## TiAs (Fm3̄m, No. 225)
PBEsol results
volume per atom: 16.8 Å³/atom